Computed values

[r²SCAN] Cu1 O2 Ra1 (space group No. 63): sizes of spin moments (with spin-orbit coupling, Cu) = 0.45 μB